DFT results

## TaN (space group P-62m), Cd solute, element-rich limits at μi = μi(pure element) or where a vacancy formation energy reaches zero, other compounds neglected
PBEsol on r²SCAN geometries results
remark: the same calculation in r2SCAN missed its lab check; may not be converged with the cell's size; this route is in doubt
equilibrium activation energy of diffusion by Ta vacancies, from its most stable site (Ta-rich): 7.68 eV
equilibrium activation energy of diffusion by Ta vacancies, from its most stable site (N-rich): 4.99 eV

## Ta2C (space group P-3m1), Zn solute, element-rich limits at μi = μi(pure element) or where a vacancy formation energy reaches zero, other compounds neglected
optB86b-vdW on r²SCAN geometries results
remark: the same calculation in r2SCAN missed its lab check
equilibrium activation energy of diffusion by Ta vacancies, from its most stable site (Ta-rich): 8.12 eV
equilibrium activation energy of diffusion by Ta vacancies, from its most stable site (C-rich): 7.13 eV